Q: What does DFT (r2SCAN) give for hexagonal Zr2NiP2 (P6_3/mmc, #194)?
A: The magnetization M is 0.00 μ_B/atom.

Task: estimate the revTPSS result for NaAuIn3Pb (Cmcm).
Answer: calculated density 8.49 g cm⁻³ and DOS at the Fermi level 0.29 per eV per atom

Q: What does DFT (r2SCAN) give for AlTi3N2 (P63/mmc)?
A: The shear modulus μ is 137 GPa and the E-modulus is 332 GPa.

Task: estimate the r2SCAN+rVV10 result for LiCuF6 (R-3).
Answer: volume per atom 10.5 Å³ per atom

Q: What does DFT (r2SCAN) give for a (0001) slab of trigonal Ga2V4O9 (P-3c1, #165)?
A: The surface formation energy is 1.29 J m-2.

Task: estimate the r2SCAN+rVV10 result for WMoO6 (P21/m).
Answer: enthalpy of formation -2.16 eV/atom

Task: estimate the r2SCAN+rVV10 result for a (111) slab of cubic Rh2Pd2ZnIn3 (Pn-3m, #224).
Answer: surface formation energy 1.48 J m-2

Q: What does hybrid DFT (HSE06) give for orthorhombic Na4LiInO4 (Pmmn, #59)?
A: The theoretical minimum vertical gap between the valence and conduction bands is 3.42 eV and the theoretical electronic band gap Eg with SOC included is 3.41 eV.

Q: What does DFT (r2SCAN) give for monoclinic LiAgScInO4 (P2_1/m, #11)?
A: The enthalpy of formation is -2.19 eV/atom.

Q: What does DFT (r2SCAN) give for tetragonal Mg5Pt6Pb (P4/nmm, #129)?
A: The calculated density is 12.12 g cm⁻³, the formation energy with respect to competing phases is 43 meV per atom, the cohesive energy Ec is 4.55 eV/atom and the DOS at the Fermi level is 0.28 per eV per atom.

Task: estimate the DFT (r2SCAN) result for triclinic Ag16MnAl7SiB7O32 (P1, #1) (remark: the magnetic order is undecided).
Answer: magnetization M 0.08 μ_B/atom

Q: What does hybrid DFT (HSE06) give for orthorhombic Cu5MnSe4 (Imma, #74)?
A: The theoretical energy gap is 0.00 eV.

Task: estimate the hybrid DFT (HSE06) result for orthorhombic KCuPtS3 (Cmcm, #63).
Answer: enthalpy of formation -0.55 eV/atom

Q: What does DFT (r2SCAN) give for a (0001) slab of rhombohedral PdHf8Ge4Te8 (R3m, #160)?
A: The r²SCAN adsorption energy of F is 0.35 eV.

Q: What does hybrid DFT (HSE06) give for trigonal Mg6Ga2O9 (P-31m, #162)?
A: The theoretical minimum vertical gap between the valence and conduction bands is 5.69 eV, the calculated density is 4.37 g cm⁻³ and the formation energy with respect to competing phases is 70 meV per atom.

Q: What does hybrid DFT (HSE06) give for rhombohedral K4MgI6 (R-3c, #167)?
A: The theoretical energy gap is 4.51 eV.

Task: estimate the a learned potential, on a structure that the potential relaxed and DFT didn't result for Ti2BC (C2/m).
Answer: formation energy from a machine-learning potential on its own relaxed structure without DFT relaxation -0.887 eV/atom and ΔE_MLIP vs. competing phases (MLIP-relaxed, not DFT-relaxed) 22 meV per atom

Task: estimate the DFT (r2SCAN) result for monoclinic Bi2Zr5O13 (P2_1/c, #14).
Answer: volume per atom 13.2 Å³ per atom

Task: estimate the r2SCAN+rVV10 result for monoclinic LaCuTeSe (P2_1/c, #14).
Answer: volume per atom 24.7 Å³ per atom

Task: estimate the DFT (r2SCAN) result for hexagonal Ti9Mo6N14 (P6_3/mcm, #193).
Answer: magnetization M 0.00 μ_B/atom

Task: estimate the hybrid DFT (HSE06) result for monoclinic CuIn8Ga7Al16O48 (P2, #3).
Answer: theoretical electronic band gap Eg with SOC included 1.65 eV, calculated density 4.78 g cm⁻³ and formation energy with respect to competing phases 112 meV per atom

Task: estimate the DFT (r2SCAN) result for trigonal CsZr2N3 (P-3m1, #164).
Answer: bulk elastic modulus 134 GPa

Q: What does DFT (r2SCAN) give for orthorhombic Ni7GeN (Pmma, #51) (remark: the magnetic order is undecided)?
A: The largest atom-resolved magnetic moment is 0.87 Bohr magnetons, the magnetization is 0.32 T, the magnitude of the spin polarisation of the Fermi-level density of states is 45 % and the lowest energy among non-FM spin configurations, referenced to FM is 0.0 meV per magnetic atom.

Q: What does hybrid DFT (HSE06) give for BaSr2ONF (Pnma)?
A: The magnetization M is 0.00 μ_B/atom.

Q: What does r2SCAN (on a learned potential's structures, which DFT didn't relax again where its forces were small, with any size correction from that potential's own relaxations) give for cubic ytterbium monoxide (YbO) (Fm-3m, #225)?
A: The migration energy for vacancy-mediated O diffusion along the most favorable pathway is 2.74 eV.

Q: What does RPA, on RPBE's structures give for a (110) slab of orthorhombic nickel digermanide (NiGe2) (Cmce, #64)?
A: The OH adsorption energy E_ads calculated within the random-phase approximation (RPA) is -0.14 eV.

Q: What does DFT (r2SCAN) give for tetragonal Lu2WO6 (P4_2/mnm, #136)?
A: The bulk elastic modulus is 188 GPa.

Task: estimate the r2SCAN+U result for cubic manganese(II) arsenate (Mn3(AsO4)2) (P4_332, #212).
Answer: calculated density 4.77 g cm⁻³ and formation energy with respect to competing phases 18 meV per atom

Task: estimate the DFT (r2SCAN) result for Ta8W7Au6 (I4/mmm).
Answer: magnetization M 0.00 μ_B/atom

Q: What does DFT (r2SCAN) give for Hf4Si2As6H (Cmm2) (no spin)?
A: The calculated density is 9.16 g cm⁻³, the cohesive energy Ec is 4.85 eV/atom and the DOS at the Fermi level is 0.323 per eV per atom.

Task: estimate the r2SCAN+rVV10 result for monoclinic InSn3Bi (P2_1/m, #11) (remark: with most of the surface rearranged).
Answer: degree of elongation of the equilibrium particle shape 1.06, particle flatness (Wulff model) 1.08, Wulff area ratio A_{hkl}/A_total for the dominant form 18 %, weighted surface energy of the Wulff shape 0.49 J m-2, formation energy of a 5 nm nanoparticle 0.225 eV/atom and sphericity of the Wulff shape 0.96

Q: What does DFT (r2SCAN) give for triclinic BaSr2Fe2N4 (P-1, #2)?
A: The magnetization M is 0.00 μ_B/atom.